Simulation summary

r²SCAN+rVV10 run on YScInN3 (C2), Pb substitutional on In (site 1 of 2), 1-in-6 replacement finished: substitution energy E_sub = 2.4 eV
HSE06 run on InGa5Sb6 (R3), Se substitutional on Sb (site 4 of 4), 1-in-24 replacement (remark: doubtful: it includes the strain energy of another functional's geometry) finished: substitution energy E_sub = 0.3 eV
SevenNet-0 (machine-learned potential) run on TiVRhGa (F-43m), Ag substituting for Rh, 1 in 8 finished: substitution energy E_sub = 2.1 eV
r2SCAN run on Nb6O (C2/m), C substitutional on O, 1-in-4 replacement finished: substitution energy E_sub = 3.2 eV
HSE06 run on cubic BaNbO3, Rb substitutional on Ba, 1-in-8 replacement (remark: doubtful) finished: substitution energy E_sub = 1.2 eV
LDA run on RuCu3Al6 (P3m1), Pb substitutional on Al (site 1 of 6), 1-in-18 replacement (remark: doubtful: it includes the strain energy of another functional's geometry) finished: substitution energy E_sub = 1.8 eV
r2SCAN run on L12 TaCo3 (Pm-3m), vanadium substitutional on Ta, 1-in-8 replacement finished: substitution energy E_sub = 0.4 eV
r²SCAN+SOC run on Nb4FeP (P4/mcc), Zr substituting for Nb, 1 in 16 (remark: doubtful: it includes the strain energy of another functional's geometry) finished: substitution energy E_sub = -0.1 eV
r2SCAN run on Cu2ZnGeTe4 (I-4), Sn substituting for Te, 1 in 16 (remark: doubtful) finished: substitution energy E_sub = 1.4 eV
MACE-MPA-0 (machine-learned potential) run on MgHf4InC2 (P-6m2), Sn substitutional on In, 1-in-4 replacement finished: substitution energy E_sub = -0.2 eV
PBEsol run on Sr3SiCl2 (C2/m), Te substitutional on Cl, 1-in-10 replacement finished: substitution energy E_sub = 0.9 eV
LDA run on YSc2AlN4 (Cmmm), P substitutional on N (next to 1 Al, 4 Sc and 1 Y), 1-in-16 replacement (remark: doubtful: it includes the strain energy of another functional's geometry) finished: substitution energy E_sub = 3.8 eV
vdW-DF-cx run on La5Ir2Sn (Fmmm), Al substitutional on Sn, 1-in-4 replacement (remark: doubtful: it includes the strain energy of another functional's geometry) finished: substitution energy E_sub = 1.4 eV
r2SCAN run on Ti5Mo5Ge3Si3 (Cm), Zr substitutional on Ti (next to 2 Ge, 2 Mo, 3 Si and 4 Ti), 1-in-10 replacement finished: substitution energy E_sub = 0.1 eV
PBEsol run on K5CuSb2 (R-3m), Zn substitutional on Cu, 1-in-4 replacement (remark: doubtful) finished: substitution energy E_sub = 0.3 eV
MS-PBEl run on AgTaF6 (P42/mcm), Br substituting for F (site 1 of 2), 1 in 24 (remark: doubtful: it includes the strain energy of another functional's geometry) finished: substitution energy E_sub = 2.7 eV